In the lab, MgAl2O4 (Fd-3m) shows a static permittivity of 8.4 (spinel, single crystal, 298 K, at 1 MHz).
Q: What does DFT-PBE give for MgAl2O4 spinel?
A: The ε(0) is 9.

Q: What does DFT-PBE give for Ni incorporated on the Pd sublattice (Ni_Pd) in PdPtSi in I-4m2 (on 1 of 8 sublattice sites)?
A: The cell parameter a is 4.044 angstrom, the cell parameter along the c axis is 5.694 angstrom, the average of the 4 shortest interatomic distances from the doping site is 2.420 angstrom and the atomic volume change ΔΩ/Ω0 is -1.113 %.

Task: estimate the DFT-PBEsol result for Mg incorporated on the Ti sublattice (Mg_Ti) (next to 10 Pd and 4 Ti) in Pd5Ti3 in P4/mmm (on 1 of 12 sublattice sites).
Answer: cell parameter a 3.261 angstrom, cell parameter along the c axis 11.37 angstrom, average of the 14 shortest interatomic distances from the doping site 2.920 angstrom and atomic volume change ΔΩ/Ω0 0.390 %

Q: What does DFT-PBE give for 6H-zinc sulfide (10-10) (slab thickness = 7.8 Å)?
A: The avg. NN distance rNN is 2.238 angstrom, the film thickness t from the outermost nuclear positions is 7.184 angstrom and the shortest nearest-neighbor distance is 2.098 angstrom.

In experiments on bulk HgSe (F-43m), the band gap is 0.0 eV (zero-gap material).
Q: What does HSE06@PBE give for the (10-10) surface plane of mercury selenide (HgSe) in P3221 (slab thickness = 12.4 Å)?
A: The calculated band gap is 2.1 eV.

Q: What does PET-MAD-S 1.6 (machine-learned potential) give for CuLiClBr (11-20) in P3m1 (slab thickness = 9.7 Å)?
A: The surface energy γ is 0.1 J/m².

Task: estimate the SevenNet-l3i5 (machine-learned potential) result for the (0001) surface of Ni3Sn in P63/mmc (6.4 Å film).
Answer: surface energy γ 1.3 J/m²

Task: estimate the PBE+D3(BJ) result for Cd incorporated on the In sublattice (Cd_In) in Ga3InTeSe3 in P3m1 (on 1 of 4 sublattice sites) (remark: doubtful: the moment doesn't fit the electron count, so bands are partly filled on this k-mesh).
Answer: total spin magnetic moment of the cell 0.556 Bohr magnetons and highest spin magnetic moment among all atomic sites 0.080 Bohr magnetons

Q: What does DFT-PBEsol give for AlHgCdPd in Pm?
A: The density ρ is 10.07 g cm⁻³, the avg. NN distance rNN is 2.639 angstrom, the cell parameter a is 6.655 angstrom, the lattice constant b is 3.234 angstrom, the cell parameter along the c axis is 6.873 angstrom and the β (conventional cell) is 95.56 °.

Q: What does vdW-DF-cx give for Zr substituting for Nb in Ti2TaNbRu4 in R-3m (1 in 4) (remark: doubtful: it includes the strain energy of another functional's geometry)?
A: The ΔE_sub is -0.9 eV.

Q: What does PBEsol+D3 give for a (110) film of BeAlB (about 9 Å thick, with Zn for the outermost Al) (remark: doubtful)?
A: The density of states within about 0.2 eV of the Fermi energy is 0.249 states/eV per atom.

Task: estimate the DFT-PBEsol result for InAlZn2Sc2O8 in Cm.
Answer: orientationally averaged effective hole mass (harmonic average) 0.837 mₑ

Task: estimate the optB88-vdW result for Mo incorporated on the W sublattice (Mo_W) (site 2 of 2) in W3TaSi8 in P4/mmm (on 1 of 6 sublattice sites).
Answer: density of states within about 0.4 eV of the Fermi energy 0.225 states/eV per atom

Q: What does DFT (r2SCAN) give for the (110) surface of TiTaO4 in I41md (7.1 Å film) (remark: doubtful: it includes the strain energy of another functional's geometry)?
A: The surface energy γ is 1.2 J/m².

Q: What does SevenNet-0 (machine-learned potential) give for a two-dimensional (2D) nanosheet of aluminum nitride (AlN)?
A: The average in-plane Young's modulus of the sheet is 109.8 N/m.

Task: estimate the DFT-PBE result for the (110) surface of TiRhCoAl in P4mm (8.5 Å film).
Answer: vacuum work function 4.4 eV

Task: estimate the LAK result for the (111) surface of fluorite CdF2 in Fm-3m (19.0 Å film) (remark: doubtful: it includes the strain energy of another functional's geometry).
Answer: surface energy γ 0.6 J/m²

Q: What does PET-OMAD-S (machine-learned potential) give for Al4CuTi in P4/nmm (remark: without LO-TO splitting)?
A: The ω_max(Γ) is 352 1/cm.

Task: estimate the DFT (r2SCAN) result for SnPb3Se4 in Pm-3m.
Answer: E_mix (ref. PbSe and SnSe, both Fm-3m) 5.729 meV/atom

Task: estimate the optB88-vdW result for Mo2WS6 in Cm.
Answer: calculated minimum vertical band gap 0.912 eV

Task: estimate the HSE06@PBE result for a two-dimensional (2D) nanosheet of Ga2SeS in R3m (N = 2 layers) (remark: doubtful).
Answer: valence band maximum below the vacuum level 5.9 eV

Task: estimate the DFT (LDA) result for a two-dimensional (2D) nanosheet of r-boron nitride (N = 2 layers) (remark: doubtful).
Answer: electron effective mass 0.52 mₑ

Task: estimate the r2SCAN+rVV10 result for Sn8AuPd (010) in C222 (slab thickness = 5.8 Å).
Answer: vacuum work function 4.3 eV

Q: What does PBE+D3(BJ) give for a two-dimensional (2D) nanosheet of ReMo2WS8 in Pm (number of layers: 1)?
A: The formation energy is -0.7 eV/atom.

Q: What does revPBE give for Y2Ga2AlInN6 in P1?
A: The formation energy is -0.9 eV/atom.

Measurements on SnO2 (P42/mnm) find a band gap of 3.5 eV (n-type electrode).
Task: estimate the DFT-PBE result for the (0001) surface of SnO2 in P3121 (6.3 Å film).
Answer: calculated band gap 1.2 eV

Task: estimate the PBE0@PBE result for a neutral Ga-on-In antisite in InGa2AlO6 in R3 (40-atom cell).
Answer: calculated maximum gap around the Fermi energy 5.029 eV and calculated energy gap between occupied and unoccupied states 5.029 eV

Task: estimate the DFT (r2SCAN) result for a neutral Ti vacancy (Vac_Ti) (site 1 of 2) in VTi2HfO8 in Pm (simulation box of 24 atoms).
Answer: total spin magnetic moment of the cell 2 Bohr magnetons

Task: estimate the DFT-PBE result for the (100) surface of TiW2 in Fmmm (7.9 Å film).
Answer: calculated band gap 0.0 eV

Task: estimate the DFT-PBEsol result for MoWO6 in P4/nmm.
Answer: calculated energy gap between occupied and unoccupied states 0.102 eV

Q: What does DFT (LDA) give for sudovikovite (platinum diselenide) (remark: doubtful: it relaxed to a cell whose proportions differ from the given one's by over 8%)?
A: The density of states within about 0.2 eV of the Fermi energy is 0.274 states/eV per atom and the average band velocity magnitude at EF is 4.938 10⁵ m/s.

Task: estimate the AM05 result for P incorporated on the C sublattice (P_C) (site 2 of 3) in SiGe5C6 in P31m (on 1 of 18 sublattice sites) (remark: doubtful: it includes the strain energy of another functional's geometry).
Answer: ΔE_sub 2.0 eV